Calculated properties

| Crystal | Symmetry | System | Functional | Result |
|---|---|---|---|---|
| tetragonal scheelite bismuth vanadate | I41/a, tetragonal | As_Bi, 1 in 4 | r2SCAN+SOC | calculated widest gap near the Fermi level 2.350 eV; calculated gap between filled and empty levels 2.350 eV |
| Fr2AsP2 | Fmmm, orthorhombic | P_As[0], 30-atom cell | DD-r2SCANH | calculated widest gap near the Fermi level 1.803 eV; calculated gap between filled and empty levels 1.803 eV |
| CdHg2S3 | Cmc21 | Cu substituting for Hg, 1 in 12 | HSE | calculated widest gap near the Fermi level 0.387 eV; calculated gap between filled and empty levels 0.352 eV; largest spin moment on one atom 0.506 μB |
| Ca2BiSbO6 | R-3, rhombohedral | Sn_Sb, 1 in 4 | HSE | calculated widest gap near the Fermi level 3.142 eV; calculated gap between filled and empty levels 0.000 eV |
| Be4CdZn3Te8 | P3m1, trigonal | V_Te[0] (site 6 of 8), 48-atom cell | DD-RSH-CAM | calculated widest gap near the Fermi level 2.277 eV; calculated gap between filled and empty levels 2.277 eV |
| SrMoN3 | P1, triclinic | Nb_Mo (site 1 of 2), 1 in 6 | HSE | calculated widest gap near the Fermi level 1.335 eV; calculated gap between filled and empty levels 1.335 eV; net spin moment of the cell 1 μB; largest spin moment on one atom 0.214 μB |
| Cs4RbCuSb2 | R-3m, rhombohedral | - | M06 | calculated widest gap near the Fermi level 1.683 eV; calculated gap between filled and empty levels 1.683 eV |
| In2GaAl3N6 | Pm, monoclinic | Si_N (site 2 of 6), 4.17% Si | HSE | calculated widest gap near the Fermi level 1.050 eV; calculated gap between filled and empty levels 1.050 eV; net spin moment of the cell 1 μB; largest spin moment on one atom 0.220 μB |